At the r2SCAN+rVV10 level, Cs2CdSn4 (Imm2) shows a lowest optical vibration at Γ of 26 cm⁻¹ and a highest vibration at Γ, with the longitudinal shift of 185 cm⁻¹.
According to r2SCAN meta-GGA, NbO(PO4) (P4/n) has an electronic permittivity of 3.81, a lowest optical vibration at Γ of 69 cm⁻¹ and a highest vibration at Γ, with the longitudinal shift of 1227 cm⁻¹.
At the r2SCAN meta-GGA level, BaHfS3 (I4/mcm) shows an electronic permittivity of 7.77.
At the r2SCAN meta-GGA level, Mn3SnH (Pm-3m) shows a calculated band gap of 0.00 eV.